| compound | symmetry | system | method | remark | result |
|---|---|---|---|---|---|
| monoclinic Hf3TaS2Se6 | P2/m | - | HISS+SOC | - | calculated bandgap energy 0.00 eV |
| monoclinic MgZrSi2O7 | C2 | neutral interstitial H atom (H_i), supercell of 33 atoms | r2SCAN | - | M_tot per cell 1 μ_B; largest local magnetic moment (spin contribution) 0.661 μ_B |
| orthorhombic In2Al3PSb4 | Imm2 | neutral Al vacancy (V_Al) (site 2 of 3), supercell of 50 atoms | PBEsol | doubtful: the moment doesn't fit the electron count, so bands are partly filled on this k-mesh | M_tot per cell 0.749 μ_B; largest local magnetic moment (spin contribution) 0.084 μ_B |
| orthorhombic Cs2AgCuO4 | Amm2 | - | r²SCAN+rVV10 | doubtful | harmonic average of the effective mass of holes over crystal directions 2.258 m0 |
| monoclinic GeBiTe3 | P2_1/m | substitutional Si on the Bi site (Si_Bi), 25% Si-doped | r²SCAN+rVV10 | - | D(E) averaged from about 0.4 eV below to about 0.4 eV above E_F 0.457 states/eV per atom |
| tetragonal RbBe4As3 | P4/mmm | neutral As vacancy (V_As) (8-fold site), vs. pure elements, 64 atoms/cell | SevenNet-l3i5 (machine-learned potential) | - | formation energy E_f 1.63 eV |
| Fe3Pt5Ni2 | P2/m | - | BEEF-vdW | - | D(E) averaged from about 0.4 eV below to about 0.4 eV above E_F 0.920 states/eV per atom; spin polarization P close to the Fermi level -46.32 %; largest local magnetic moment (spin contribution) 3.092 μ_B |
| monoclinic ordered MgBr0.5I1.5 | Pm | ultrathin sheet, number of layers: 3 | rVV10 | - | conduction-band effective mass 0.27 m0 |
| rhombohedral Ba3Ag2 | R-3 | substitutional Ca on the Ba site (Ca_Ba) (14-fold site), 1 out of 18 | r2SCAN | - | D(E) averaged from about 0.4 eV below to about 0.4 eV above E_F 0.953 states/eV per atom |
| Rh2In2Sn | - | (10-10)-oriented film, slab thickness of about 8 Å, indexed in the ordered cell, In atoms nearest the surface replaced with Al | optB88-vdW | - | WF 4.58 eV |
| monoclinic MgZn5O6 | C2/m | - | PBEsol | - | formation energy from the elements -1.59 eV/atom |
| Sc5Pd4Al | - | (101)-oriented film, around 10 Å thick, {510} surface in the parent cubic setting | PBEsol | - | unit-cell edge length a 3.286 Å; lattice constant b 16.77 Å; average nearest-neighbor distance 2.732 Å; thickness t measured between outermost atomic centres 9.012 Å |
| Hf3Te2 | I4/mmm | In substituting for Hf (10-fold site), 1 in 15 | rev-vdW-DF2 | - | D(E) averaged from about 0.4 eV below to about 0.4 eV above E_F 0.564 states/eV per atom |
| tetragonal Hf2AgCu | P4mm | substitutional Zn on the Ag site (Zn_Ag), 1 out of 8 | SG4 | - | D(E) averaged from about 0.4 eV below to about 0.4 eV above E_F 0.516 states/eV per atom |
| Rb2Na2Mg3CdBi4 | Fmm2 | - | r2SCAN | - | crystal density 5.046 g/cm³; average nearest-neighbor distance 3.165 Å; unit-cell edge length a 9.591 Å; lattice constant b 9.612 Å; c-axis length 17.68 Å; average distance d_avg from Mg to the 4 nearest atoms 2.990 Å |
| rhombohedral LiBa3SrB3N6 | R-3m | - | PBEsol | - | volume per atom 16.1 Å^3/atom |